Calculated properties

antiperovskite Ti$_3$InN, -0.8% strain applied along the [001] axis
functional: WC
volume: 14.4 Å³/atom

YScAu$_2$Si$_2$ in P3m1, trigonal, P = 8 GPa
functional: r2SCAN
change in volume: -6.194 %